Calculated properties

r2SCAN with HSE06 band edges run on gallium aluminum arsenide Ga7AlAs8 [F-43m], Ni(Ga) defect, ordered compound, not a random alloy, Wyckoff site 4a, 4 × As at d_avg = 2.46 Å, Δμi = 0 for every element i (relative to the pure element) (remark: not checked against measurements) finished: formation energy with the Fermi level at midgap = 1.51 eV, q minimizing the formation energy E_f(q) at EF = Eg/2 above the VBM = -1 e
hybrid DFT (HSE06) run on H interstitial near the interface between Al2O3 and In-terminated InAs(001), 2.0 Å into the InAs from interface 2, the lower cation-terminated (001) face of InAs against Al2O3, bonded to 1 As at charge +1, bonded to 1 In at charge -1 (remark: one site in one model; shallow levels aren't counted; includes a wider rearrangement of the stack) finished: charge state stable throughout the band gap of InAs = 1 e
hybrid DFT (HSE06) run on diamond (carbon), nearest-neighbor N(C)–Al(C) pair, ground-state configuration in each charge state finished: CTL (0/-1) referenced to the valence band edge, cell volume changed hydrostatically by -1.5% = 4.876 eV, CTL (0/-1) referenced to the valence band edge, cell volume changed hydrostatically by +1.5% = 4.694 eV, (0/-1) transition level above the valence band maximum under -2% biaxial (001) in-plane strain, for the lowest-energy orientation = 4.591 eV, (0/-1) transition level above the valence band maximum under +2% biaxial (001) in-plane strain, for the lowest-energy orientation = 4.193 eV, ε(0/-1) − E_VBM for the lowest-energy orientation under [110] uniaxial stress at -1% strain = 4.726 eV, ε(0/-1) − E_VBM for the lowest-energy orientation under [110] uniaxial stress at +1% strain = 4.567 eV
r2SCAN on HSE06 geometries run on monoclinic zirconia [P21/c], Ag(Zr) defect, charge +2, spin 1/2, about C1 symmetry, nucleus: O with 1 Ag at 2.10 Å and 3 Zr at 2.24 to 2.57 Å, 2.57 Å from the atom with the most spin (remark: a lower, rearranged state exists; in a test radical the isotropic part was over 25% off the all-electron value) finished: isotropic part of the ¹⁷O hyperfine tensor = -15.2 MHz, anisotropic part b of the ¹⁷O hyperfine interaction (A∥ = a_iso + 2b) = -11.8 MHz
DFT (r2SCAN) run on an SnS-type monolayer of SnSe, at -2% strain along the zigzag axis with the other axis held, in a form that is relaxed from a start with the two planes slid opposite ways, and the metals close together between the chalcogens, on the polar form's lattice (remark: not checked against measurements) finished: relative energy (polar phase set to zero) = 166.63 meV per 4-atom cell
RPBE on r2SCAN geometries run on ruthenium monosilicide [Pm-3m], Co(i) diffusion (remark: not checked against measurements) finished: 3D migration barrier = 0.25 eV, solution energy at the highest saddle point, relative to bulk Co = 5.47 eV
rev-vdW-DF2//r2SCAN+rVV10 run on SiH2(NHtBu)2 adsorbed on GaN(0001), with OH on three in four of the top Ga atoms and H2O on the rest, 0.95 intact molecules per nm² (remark: not checked against measurements; the slab has an unscreened polarization field; the surface is metastable, as it has a lower form) finished: ΔE_ads (negative means binding) = -0.76 eV
r2SCAN ΔSCF run on beta-Ga2O3 [C2/m], Ge on Ga's site next to interstitial H, charge 0, on the Ga site with 4 O at 1.84 to 1.87 Å, atom: Ge with 1 H at 1.57 Å and 4 O at 1.82 to 1.87 Å, part of the defect (remark: such values missed their lab check) finished: Ge 2p BE shift referenced to the germanium-on-gallium defect with charge +1 = -1.22 eV, initial-state Ge 2p binding-energy shift with respect to the Ge_Ga defect with charge +1 = -1.04 eV, final-state component of the Ge 2p CLS (vs. Ge_Ga with q = +1) = -0.18 eV
DFT (r2SCAN) run on GaAs [F-43m], Au on Ga's site at the Ga core of the 30° Shockley partial, Burgers vector 1/6⟨112⟩, line along ⟨110⟩, glide plane (111), core structure: glide set, with its core atoms paired along the line, one defect per 16.0 Å of line (remark: this method missed its lab check in Si) finished: Eb to the dislocation (Eb > 0 attractive), EF − E_VBM = 0.18 eV = 1.38 eV, Eb to the dislocation (Eb > 0 attractive), EF − E_VBM = 0.88 eV = 0.34 eV
rev-vdW-DF2//r2SCAN+rVV10 run on hydroxylated rutile-phase SnO2(110) bearing 4.7 terminal and 4.7 bridging OH groups per nm², reaction O-H* + InCp → O-In* + CpH (first ligand exchange), in-plane supercell area 1.29 nm² (remark: r2SCAN+rVV10 missed its lab check on barriers; a higher saddle may lie on the way; sensitive to the slab's thickness; the path was followed in a higher electronic state) finished: activation barrier from the adsorbed state = 1.23 eV, apparent activation energy (TS relative to the separated reactants) = -0.32 eV, barrier for the back reaction of the adsorbed products = 0.47 eV
ωB97X-D3(BJ) run on gas-phase reaction of InF3 with CH3CH(CH3)OH to form In(CH3CH(CH3)O)F2 by proton transfer and HF elimination finished: d(In-F) for the reacting bond of reactant 1 = 1.92 angstrom, MBO of the reacting In–F bond in reactant 1 = 0.91, first reactant's Hirshfeld charge on indium = 0.99 e, length of the reacting H–O bond in the second reactant = 0.96 angstrom, Mayer bond order of the reacting H-O bond in the second reactant = 0.98
DFT (r2SCAN) run on MgZnO2 (Pmc21) with Ce on 12.5% of the Mg sites (2.6×10²¹ cm⁻³), ordered alloy, periodic array of neutral dopants, at the undoped r2SCAN lattice, no spin-orbit coupling (remark: not checked against measurements; the mass is rough, as the band is strongly mixed) finished: doped-to-undoped band velocity ratio at the Fermi surface, corrected for supercell band folding = 0.85
DD-PBE0 on HSE06 geometries run on alpha-quartz silica [P3221], nearest-neighbor K(i)–Al(Si) pair, charge +1, spin 1/2, about C1 symmetry, nucleus: Si with 4 O at 1.60 to 1.63 Å, 3.47 Å from the atom with the most spin (remark: HSE06, which gave the structure, may spread the hole too far; the isotropic part lacks core polarization) finished: ²⁹Si Fermi contact term = 12.4 MHz, anisotropic part b of the silicon-29 hyperfine interaction (where A∥ = a + 2b) = 0.37 MHz
HISS run on V_O near the a-Al2O3/β-Ga2O3(-201) interface, 3-coordinated site (all Al) in amorphous Al2O3, 1.4 Å away from interface 1 (remark: one site in one model; a metastable level in HSE06; a lower structure may be missing; the same calculation in HSE06 missed its lab check) finished: defect transition energy (+2/+1) measured upward from the top of the β-Ga2O3 valence band = 4.93 eV
transition-state theory with Eckart tunneling on PBE0-D3(BJ)//ωB97X-D3(BJ) run on protolytic elimination of CH4 from SnH2(CH3)2 + H2 to form SnH3(CH3) in the gas phase (remark: the same calculation in ωB97M-V missed its lab check on rates) finished: log10 of the bimolecular rate constant in cm³/(molecule·s) at 100 °C (high-pressure limit) = -46.3, log10 of the bimolecular rate constant in cm³/(molecule·s) at 200 °C (high-pressure limit) = -40.0, log10 of the bimolecular rate constant in cm³/(molecule·s) at 300 °C (high-pressure limit) = -35.3, log10 of the bimolecular rate constant in cm³/(molecule·s) at 400 °C (high-pressure limit) = -31.8
LAK on r2SCAN geometries run on amorphous InGaZnO4 (a-InGaZnO4), In atom (with a share of the trapped electrons; neighbours O at 2.16, 2.24, 2.25 and 2.54 Å; nearest metal In at 2.90 Å; 1.76 Å from the defect) at an O vacancy holding one H (charge -1; as H on metal; the missing O was bonded to 2 In and 1 Zn; nearest metals In at 1.8 Å, In at 1.9 Å, Zn at 2.2 Å, Ga at 2.8 Å and Ga at 3.0 Å) (remark: such values missed their lab check, which had only other elements; a learned potential made the glass; the structure isn't a minimum in HSE06; it may ionize in a larger cell; metals trap two of the electrons, and in HSE06 such forms are almost never as stable as charge +1) finished: nuclear quadrupole interaction constant C_Q(¹¹⁵In) = 208 MHz, asymmetry parameter η of the electric field gradient tensor = 0.52
hybrid DFT (HSE06) run on V_O + NH complex near the a-HfO2/a-In2O3 interface, a-HfO2 side of interface 1, d = 0.0 Å (remark: one site in one model; the glass itself may hold the carrier; the passivant doesn't stay bonded at the defect; the defect moves or rebonds away from this site; includes a wider rearrangement of the stack; its depth differs with its charge; this method missed its lab check) finished: thermodynamic transition level ε(+6/+5) relative to the valence band maximum of amorphous In2O3 = 0.47 eV, thermodynamic transition level ε(+5/+3) relative to the valence band maximum of amorphous In2O3 = 1.75 eV
r2SCAN on HSE06 geometries run on hexagonal boron nitride, nearest-neighbor v(N)–Si(B) pair, at the measured lattice, charge +1, spin 1/2, about C2 symmetry, nucleus: B with 3 N at 1.42 to 1.45 Å, 2.48 Å from the atom with the most spin, mean of 2 alike finished: ¹¹B quadrupolar coupling constant CQ = 3.85 MHz, net unpaired spin inside the atomic Voronoi polyhedron = 0.005 electrons
rev-vdW-DF2 run on the reaction Al(CH3CH(CH2)CH3)3(g) + RuCp2(g) → RuAl(s) + 23/8 CH3C(CH2)CH3(g) + 7/2 CH3CCH(g) (remark: this method missed its lab check, putting depositions too far uphill) finished: ZPE-uncorrected reaction energy (electronic energies only) = 5.38 eV, Gibbs free energy change at 200 °C for gaseous reactants and products each at 1 bar = 1.14 eV, Gibbs free energy change at 300 °C for gaseous reactants and products each at 1 bar = 0.33 eV, Gibbs free energy change at 400 °C for gaseous reactants and products each at 1 bar = -0.47 eV
PBEsol on rescaled r2SCAN geometries run on ScAl [Pm-3m], free-standing 0.51 nm thick (100) film, 3 atomic layers, both faces Al-terminated (remark: not checked against measurements) finished: per-atom excess energy E_exc vs. bulk (0 K, extra atoms vs. Al metal) = 0.636 eV atom⁻¹, nominal-area surface energy γ (0 K, excess atoms at the chemical potential of bulk Al metal) = 1.36 J/m2
r2SCAN on r2SCAN+rVV10 geometries run on non-crystalline As2Se3, one HF molecule, at the bottleneck in one periodic cell, closest contact 2.14 Å between H of the gas and Se of the glass, opening centred 1.81 Å from the nearest atom of the undisturbed structure (remark: not checked against measurements; a learned potential made the glass; a lower path may be missing) finished: permeation barrier (highest point on the lowest-barrier path through the glass, relative to the free gas) = 0.38 eV, migration energy Em (deepest site to the peak of the lowest-barrier path across the glass) = 0.74 eV
rev-vdW-DF2 run on reaction HCl* → Cl* + H* on Ni-terminated δ-Ni2Si(100) (axes b < a < c) precovered with 5.7 Cl per nm², slab cell with a surface area of 1.05 nm² (remark: this method missed its lab check on clean surfaces' barriers) finished: reverse activation barrier from the separately adsorbed products = 0.83 eV
ωB97M-V/SMD//B3LYP-D4 run on the second transition state in the aqueous cleavage of the Si-Si bond of SiH-Si at a corner of a ten-atom cage cut from silicon and capped with H, as on a (111) face (a cluster model of silicon) by water (helped by NH3), 3 further explicit waters, etchant at 1 mol/L, direct path with no adduct; at this point: H transfer finished: partial charge on the central Si from IAO population analysis = 0.70 e, IAO charge q(Si) of the leaving atom = -0.08 e
r2SCAN on HSE06 geometries run on HfZrO4 [Pc], N on O's site next to Sc on Hf's site, polar orthorhombic phase, Hf and Zr in alternate (001) planes, charge +3, spin 1/2, on the O site with 2 Hf and 1 Zr at a mean 2.11 Å, about C1 symmetry, nucleus: N with 2 O at 1.34 to 1.35 Å, 1 Sc at 2.29 Å and 1 Hf at 2.30 Å, part of the defect and with the most spin finished: e²Qq/h (¹⁴N) = 4.67 MHz, net unpaired spin inside the atomic Voronoi polyhedron = 0.550 electrons